{"compound": "4-monolayer WSe2 film stacked AbA, CaC, BcB, CbC from bottom to top", "system": "atomic planes listed from the bottom, A/B/C for anions and a/b/c for cations", "method": "rev-vdW-DF2 with spin-orbit coupling", "remark": "not checked against measurements", "valence band maximum at the K point with respect to the top-surface vacuum level [eV]": -4.979, "wavefunction weight on layer 1 from the bottom at the valence band edge E_v [%]": 99, "wavefunction weight on layer 2 from the bottom at the valence band edge E_v [%]": 1, "wavefunction weight on layer 3 from the bottom at the valence band edge E_v [%]": 0.00, "wavefunction weight on layer 4 from the bottom at the valence band edge E_v [%]": 0.00, "E_C − E_vac,top at 0.56 of the Γ→K path [eV]": -4.065}
{"compound": "an antiparallel bilayer of WS2 on MoS2 in AbA CbC stacking", "system": "sites lettered from the bottom, anions in capitals, strained to a common lattice", "method": "optB86b-vdW", "remark": "not checked against measurements", "VBM relative to the vacuum level above [eV]": -5.616, "CBM energy referenced to the top-surface vacuum level [eV]": -4.341}
{"compound": "5-layer stack of WS2 in AbA BcB CaC AbA BaB stacking", "system": "atomic planes listed from the bottom, A/B/C for anions and a/b/c for cations", "method": "HSE06 on r²SCAN+rVV10 geometries", "remark": "not checked against measurements", "energy of the valence band top at the Gamma point measured from the vacuum level above [eV]": -5.566, "wavefunction weight on layer 1 from the bottom at the valence band edge E_v [%]": 2, "wavefunction weight on layer 2 from the bottom at the valence band edge E_v [%]": 14, "wavefunction weight on layer 3 from the bottom at the valence band edge E_v [%]": 36, "wavefunction weight on layer 4 from the bottom at the valence band edge E_v [%]": 38, "wavefunction weight on layer 5 from the bottom at the valence band edge E_v [%]": 10}
{"compound": "6-layer stack of H-MoTe2 in AbA BcB CaC AbA BcB CaC stacking", "system": "atomic planes listed from the bottom, A/B/C for anions and a/b/c for cations", "method": "HSE06 on r²SCAN+rVV10 geometries", "remark": "not checked against measurements", "valence band maximum at the K point with respect to the top-surface vacuum level [eV]": -5.208, "wavefunction weight on layer 1 from the bottom at the valence band edge E_v [%]": 0.00, "wavefunction weight on layer 2 from the bottom at the valence band edge E_v [%]": 0.00, "wavefunction weight on layer 3 from the bottom at the valence band edge E_v [%]": 0.00, "wavefunction weight on layer 4 from the bottom at the valence band edge E_v [%]": 0.00, "wavefunction weight on layer 5 from the bottom at the valence band edge E_v [%]": 1}
{"compound": "AbA BaB configuration of single-layer MoSSe atop single-layer MoSe2 with the S face of the S-Mo-Se sandwich in contact", "system": "stacking listed bottom to top, anions in uppercase, layers strained to a common in-plane lattice constant", "method": "r²SCAN+rVV10", "remark": "not checked against measurements", "energy of the valence band top at the Gamma point measured from the vacuum level above [eV]": -4.834, "wavefunction weight on layer 1 from the bottom at the valence band edge E_v [%]": 58, "wavefunction weight on layer 2 from the bottom at the valence band edge E_v [%]": 42, "K-point conduction-band minimum (CBM) measured from the upper-surface vacuum level [eV]": -3.991, "contribution of layer 1 from the bottom to the conduction band minimum [%]": 0.00, "contribution of layer 2 from the bottom to the conduction band minimum [%]": 100}
{"compound": "AbA/BaB/AbA-stacked 3-layer MoSe2", "system": "atomic planes listed from the bottom, A/B/C for anions and a/b/c for cations", "method": "optB86b-vdW", "remark": "not checked against measurements", "VBM relative to the vacuum level above [eV]": -5.246, "CBM energy referenced to the top-surface vacuum level [eV]": -4.221}
{"compound": "5-layer MoS2 with AbA BaB AcA CbC BcB stacking", "system": "atomic planes listed from the bottom, A/B/C for anions and a/b/c for cations", "method": "rev-vdW-DF2 with spin-orbit coupling", "remark": "not checked against measurements", "energy of the valence band top at the Gamma point measured from the vacuum level above [eV]": -5.575, "wavefunction weight on layer 1 from the bottom at the valence band edge E_v [%]": 1, "wavefunction weight on layer 2 from the bottom at the valence band edge E_v [%]": 10, "wavefunction weight on layer 3 from the bottom at the valence band edge E_v [%]": 34, "wavefunction weight on layer 4 from the bottom at the valence band edge E_v [%]": 43, "wavefunction weight on layer 5 from the bottom at the valence band edge E_v [%]": 11}
{"compound": "a parallel bilayer of BN in Ab Bc stacking", "system": "under a vertical pressure of 1 GPa, sites lettered from the bottom, anions in capitals", "method": "rev-vdW-DF2", "remark": "not checked against measurements", "VBM relative to the vacuum level above [eV]": -5.883, "CBM energy referenced to the top-surface vacuum level [eV]": -1.462}